First-principles data

near-interface Si dangling bond (back bonds: 2 Si, 1 O) in Al2O3 on Si(001), 0.6 Å into the Si from interface 1, the upper (001) face of Si against Al2O3, total charge 0, reaction: among the atoms of Si-H + HCl, a step that breaks Si-H and O-H and forms Si-Cl, Al-O and H-H; HSE06 (remark: one path at one site in one model; the products have a lower arrangement; not checked against measurements); EFS − EIS: 0.56 eV
non-defective Si-N bond near the Si3N4-on-Al0.25Ga0.75N interface (polar faces), 1.1 Å into the amorphous Si3N4 from interface 2, the N face, (000-1), of Al0.25Ga0.75N against Si3N4, total charge 0, reaction: Si-N + H2O → Si-OH + H-N; r2SCAN+rVV10 (remark: one path at one site in one model; the bonds that change differ from those named; an end point may not be fully relaxed; may include a change elsewhere in the stack; the path dips below its end; not checked against measurements); EFS − EIS: -0.04 eV
Ga dangling bond back-bonded to three N atoms near the interface of SiO2 on the polar faces of Al0.25Ga0.75N, 0.6 Å into the Al0.25Ga0.75N from interface 1, the metal face, (0001), of Al0.25Ga0.75N against SiO2, total charge 0, reaction: among the atoms of Ga• + HF, a step that breaks F-H and forms Al-F and O-H; HISS (remark: one path at one site in one model; an end point may not be fully relaxed; the start is hardly a minimum; the path dips below its end; not checked against measurements); EFS − EIS: -1.17 eV
an O vacancy near the interface of amorphous SiO2 on monolayer MoS2, 4.5 Å into the amorphous SiO2 from interface 1, total charge 0, reaction: Si-Si + H2O → Si-OH + H-Si; r2SCAN+rVV10 (remark: one path at one site in one model; may include a change elsewhere in the stack; the reactants have a lower arrangement; the products have a lower arrangement; not checked against measurements); EFS − EIS: -0.67 eV
a regular Hf-O bond near the interface of orthorhombic Hf0.5Zr0.5O2(100) on amorphous Al2O3, 0.0 Å into the amorphous Al2O3 from interface 1, total charge 0, reaction: among the atoms of Hf-O + H2, a step that breaks Hf-O and H-H and forms Zr-H, Al-H and O-H; RPBE (remark: one path at one site in one model; not checked against measurements); EFS − EIS: 0.75 eV
threefold-coordinated As with a dangling bond (bonded to one Al, one Ga and one In) near the interface of Al2O3 on As-terminated (001) In0.5Ga0.5As, 1.0 Å into the In0.5Ga0.5As from interface 2, the lower As-terminated (001) face of In0.5Ga0.5As against Al2O3, total charge 0, reaction: As-H → bare As + H on a nearby anion; RPBE (remark: one path at one site in one model; may include a change elsewhere in the stack; not checked against measurements); EFS − EIS: 0.48 eV
an O vacancy near the interface of SiO2 on Si(001), 0.0 Å into the Si from interface 1, total charge 0, reaction: Si-Si + NH3 → Si-NH2 + H-Si; HISS (remark: one path at one site in one model; the bonds that change differ from those named; may include a change elsewhere in the stack; not checked against measurements); EFS − EIS: 0.51 eV
dangling bond on a Si atom with two Si-Ge bonds and one Si-O bond near the interface of a HfO2/SiO2 gate stack on Si0.75Ge0.25(001) pseudomorphically strained to Si, 0.4 Å into the Si0.75Ge0.25 from interface 4, the lower (001) face of Si0.75Ge0.25 against SiO2, total charge 0, reaction: Si• + HF → Si-F + H; HSE06 (remark: one path at one site in one model; the molecule starts bonded to another atom; the released atom ends up bonded, not free; an end point may not be fully relaxed; the path dips below its start; not checked against measurements); EFS − EIS: -1.15 eV